Computed values

S8O [Pca21], interstitial F | the study of a defect in DD-RSH-CAM (with r²SCAN+rVV10's lattice and size correction) | DD-RSH-CAM donor transition level below the conduction band minimum 2.64 eV | defect acceptor ionization energy EA − EV from DD-RSH-CAM 2.77 eV | min(ET − EV, EC − ET) for the deepest defect level in DD-RSH-CAM 1.80 eV